First-principles data

According to r2SCAN meta-GGA, Y₃Pt₄Ga₄ (Immm) has a calculated bandgap energy of 0.0 eV.
According to HSE06 hybrid DFT, Nd3NiAlS7 (P63) (remark: 4f levels left out) has a calculated bandgap energy of 2.9 eV.
At the HSE06 hybrid DFT level, Rb₂Ni₂ZrSe₄ (P1̄) shows a calculated bandgap energy of 0.5 eV.
As measured, ZnSe (F-43m) has a band gap of 2.58 eV (298 K, direct). According to HSE06 hybrid DFT, ZnSe (R3m) has a calculated bandgap energy of 2.4 eV.
At the r2SCAN meta-GGA level, La2VAgN (P4/mmm) shows a calculated bandgap energy of 0.0 eV.
At the HSE06 hybrid DFT level, RhIrTe₄ (P2/m) shows a calculated bandgap energy of 0.0 eV.
According to r2SCAN meta-GGA, NiAu4Zn2 (I4/mmm) has a calculated bandgap energy of 0.0 eV.
According to HSE06 hybrid DFT, NaInCl₃ (R3) has a calculated bandgap energy of 3.4 eV.
At the r2SCAN+U level, MgNiW₂O₈ (P1) shows a calculated bandgap energy of 3.8 eV.
According to HSE06 hybrid DFT, PbCd(SeO3)2 (R-3) has a calculated bandgap energy of 4.3 eV.
According to r2SCAN meta-GGA, Ba₂CuGe₂Si (Fmmm) has a calculated bandgap energy of 0.0 eV.
According to r2SCAN+U, V₄O₅F₇ (P1) has a calculated bandgap energy of 1.3 eV.
According to r2SCAN+U+rVV10, Rb3MnGe2Br9 (P-3m1) has a calculated bandgap energy of 2.0 eV.
At the r2SCAN+rVV10 level, CsRbCuAs (P2₁/m) shows a calculated bandgap energy of 1.0 eV.
According to HSE06 hybrid DFT, C₁₈H₈N₄O₂ (C2/m) has a calculated bandgap energy of 2.8 eV.
At the HSE06 hybrid DFT level, Sr₃Rh₂Sb₄ (C2/m) shows a calculated bandgap energy of 0.0 eV.
At the HSE06 hybrid DFT level, Ra₂NbVO₆ (I4/mmm) shows a calculated bandgap energy of 1.9 eV.
According to r2SCAN meta-GGA, La₈Ga₂Ti₂O₁₉ (Pm) has a calculated bandgap energy of 3.0 eV.
At the r2SCAN meta-GGA level, VPt₁₄Zn (P4/mmm) shows a calculated bandgap energy of 0.0 eV.
At the HSE06 hybrid DFT level, RbNpS2 (P63/mmc) shows a calculated bandgap energy of 1.4 eV.
At the r2SCAN meta-GGA level, Sr₅Pa₅O₁₈ (P1̄) shows a calculated bandgap energy of 0.0 eV.
At the HSE06 hybrid DFT level, K₃Al(PO₄)₂ (C2/m) shows a calculated bandgap energy of 7.0 eV.
According to HSE06 hybrid DFT, PbCuScSe2S (Cmcm) has a calculated bandgap energy of 2.0 eV.
According to HSE06 hybrid DFT, (C2H10N2)Br2 (C2/m) has a calculated bandgap energy of 5.9 eV.